Calculated properties

dissociation of adsorbed Ru(CO) into Ru* and CO* on Ru(101̄5) | r²SCAN+rVV10//rev-vdW-DF2 (remark: this method puts whole depositions too far uphill) | ΔrE for separately adsorbed species: -0.10 eV
the reaction BH3* → BH2* + H* on Mo(110) precovered with 1.7 (CH3)3CN per nm², 1.75 nm² cell | r²SCAN+rVV10//rev-vdW-DF2 (remark: not checked against measurements) | ΔrE for separately adsorbed species: -0.40 eV